DFT results

We ran r2SCAN with HSE06's shift on melt-quenched amorphous GeSeS (atomic ratio Ge:Se:S = 8:9:83) (remark: a learned potential made the glass) and found that its refractive index at 1550 nm is 2.104.
We ran r2SCAN with HSE06's shift on amorphous Ge27As22Se51 (remark: a learned potential made the glass) and found that its refractive index at 1550 nm is 2.909.
We ran r2SCAN with HSE06's shift on a-Te0.55Sb0.32As0.13 (remark: a learned potential made the glass) and found that its refractive index at 1550 nm is 4.961.
We ran r2SCAN with HSE06's shift on a-Te0.48As0.3Ge0.11Si0.11 (remark: a learned potential made the glass) and found that its refractive index at 1550 nm is 3.824.
When a-Se0.41Ge0.23Sb0.23Ga0.13 is calculated with r2SCAN with HSE06's shift (remark: a learned potential made the glass), the refractive index at 1550 nm is 3.971.
We ran r2SCAN with HSE06's shift on amorphous Si49Ge14Te37 (remark: a learned potential made the glass) and found that its refractive index at 1550 nm is 3.827.
When a-Ge0.44Se0.34Te0.22 is calculated with r2SCAN with HSE06's shift (remark: a learned potential made the glass), the refractive index at 1550 nm is 3.793.
We ran r2SCAN with HSE06's shift on a-S0.43Ge0.34As0.23 (remark: a learned potential made the glass) and found that its refractive index at 1550 nm is 3.001.